transition-state theory on r2SCAN+rVV10 gives the reaction [C6H6N]* + Hf(NO3)4 → NO3* + [C6H6N]Hf(NO3)3 at a full inhibitor layer of aniline (bound by aniline + OH* → C6H6N* + H2O; 4.2 per nm²) on a-HfO2 with an OH site density of 6.7 sites/nm² (in-plane cell area 1.19 nm², pressure of the gas 10 Pa) (remark: not checked against measurements; one patch of a glass that a learned potential made; with estimated vibrations) an activation energy from the local Arrhenius slope for gaseous product desorption at 250 °C of 1.62 eV, a log10 of the pre-exponential factor for product desorption in s⁻¹ at 250 °C of 21.3 and a log10 of the desorption rate constant of the gaseous product in s⁻¹ at 250 °C of 5.7.